Computed values

DFT (r2SCAN) predicts that the Mg_Al–N_O center in theta-Al2O3 (charge +1, at a 3-fold site of O, C1 symmetry, local vibrational mode: the only one, mainly a stretch of O-N) has a mode kinetic energy fraction on the defect N of 0.55 and a fraction of the mode's kinetic energy on one O atom 1.40 Å from the defect N atom of 0.41. DFT (r2SCAN) gives Ti on Hf's site next to interstitial H in monoclinic HfO2 (P21/c) (charge 0, C1 symmetry, local vibrational mode: the 3rd highest of 3, a bend or wag of H across its bond to O) (remark: may lie within the host's longitudinal optical band) a mode kinetic energy fraction on the defect H of 0.88 and a fraction of the mode's kinetic energy on one O atom 0.98 Å from the defect H atom of 0.05.